Computed values

Calculations on a freestanding 1.14 nm (001) film of TaP (I41md) (8-atomic-layer asymmetric slab, ordered N adsorption on the Ta-terminated top side at 9 × 10¹⁴ atoms/cm², 300 K, conduction along the low-conductance in-plane <100> axis) with PBEsol + non-self-consistent spin-orbit coupling on rescaled r2SCAN geometries (remark: not checked against measurements; for the clean film: functionals differ widely on its moments) yield a ratio to the clean film's ballistic conductance (along the same crystal direction) of 0.787.
With rev-vdW-DF2, we obtain for SiH3* → SiH2* + H* on Ru/Si-terminated CsCl-type RuSi(110) with 14.4 Si/nm² preadsorbed (lateral cell area: 0.97 nm²) (remark: not checked against measurements; the surface itself rearranges) a reaction energy (each species adsorbed separately) of -0.09 eV.
Calculations on InAlP2 (P-4m2) with Ge on 3.12% of the Al sites (3.4×10²⁰ cm⁻³) (ordered alloy, periodic array of neutral dopants, at the undoped r2SCAN lattice) with r2SCAN meta-GGA (remark: not checked against measurements) yield a mean linear lattice strain if the cell were freed of 0.065 %, a lattice strain along c if the cell were freed of 0.012 %, a lattice strain perpendicular to c if the cell were freed of 0.091 %, a linear lattice strain per dopant density of 1.90 Å³ and a calculated change in the band gap from the dopants' lattice strain alone of 0.006 eV.
With DD-RSH-CAM, we obtain for interstitial Pd in orthorhombic Sb2Se3 (Pnma) (remark: a lower state may be missing; a further charge may be stable; this method missed its lab check) a lowest stable charge of -2 e.